Computed values

crystal  functional  remark  result
cubic Co2MnGa(110)/tetragonal SnO2(100) interface  r²SCAN+rVV10  this method failed a lab check: work of separation  separation work 2.20 J m⁻²
crystalline V3Ti/ZrO2 gate stack  DFT (r2SCAN)  a learned potential made the glass  vacuum WF of the gate electrode with the dielectric removed 4.387 eV; unrelaxed work of adhesion 4.530 J m⁻²
crystalline Os3Hf/Al2O3 gate stack, with 7 interfacial O atoms per nm²  DFT (r2SCAN)  a learned potential made the glass  vacuum WF of the gate electrode with the dielectric removed 4.549 eV; unrelaxed work of adhesion 2.263 J m⁻²
ferroelectric orthorhombic HfO2(100)/cubic TiC(100) interface  r²SCAN+rVV10  an idealized interface; this method failed its lab check  inverse areal capacitance of the interface with ions free to relax 0.6 m²/F; relaxed-ion interfacial contribution to the equivalent oxide thickness 0.2 Å
Be4B/SiGe(110) contact  r²SCAN with HSE06 band edges  this method failed its lab check  Ec − EF at the interface 0.22 eV; EF − Ev at the interface 0.81 eV
I-42d ZnGeAs2(110) on P-4m2 AlGaAs2(112) [zincblende (110)], fit 2  r²SCAN+rVV10  -  separation work 1.72 J m⁻²; minimum distance across the interface 2.42 Å; dipole at the interface 0.07 eV
hexagonal CdS(10-10) grown on orthorhombic SrH2(100)  r²SCAN+rVV10 with HSE06 band edges  -  valence band lineup (CdS measured from SrH2) -0.07 eV; conduction band lineup (CdS measured from SrH2) -2.09 eV
In0.9375Al0.0625P0.6875Sb0.3125/Al0.5625Ga0.4375Sb on InP0.5Sb0.5(110)  HSE06+SOC  -  conduction band lineup (Al0.5625Ga0.4375Sb measured from In0.9375Al0.0625P0.6875Sb0.3125) 0.976 eV; valence band lineup (In0.9375Al0.0625P0.6875Sb0.3125 measured from Al0.5625Ga0.4375Sb) -0.195 eV; calculated band gap of In0.9375Al0.0625P0.6875Sb0.3125 0.304 eV; calculated band gap of Al0.5625Ga0.4375Sb 1.086 eV
In0.25Al0.3125Ga0.4375P/In0.4375Ga0.5625As on GaAs(001)  HSE06+SOC  -  conduction band lineup (In0.4375Ga0.5625As measured from In0.25Al0.3125Ga0.4375P) -0.493 eV; valence band lineup (In0.25Al0.3125Ga0.4375P measured from In0.4375Ga0.5625As) -0.706 eV; calculated band gap of In0.25Al0.3125Ga0.4375P 1.984 eV; calculated band gap of In0.4375Ga0.5625As 0.784 eV
FeB-type ZrGe(010)/orthorhombic Si2N2O(110) interface  r²SCAN+rVV10  this method failed a lab check: work of separation  separation work 1.92 J m⁻²
orthorhombic OsP2(001)/cubic LaAlO3(110) interface  r²SCAN+rVV10  -  separation work 1.52 J m⁻²; minimum interfacial distance 1.69 Å; interfacial dipole energy 1.44 eV
amorphous Sr0.6Sm0.4O1.2 on GaN  dielectric-dependent PBE0  a learned potential made the glass; 4f levels left out  calculated insulator band gap 4.630 eV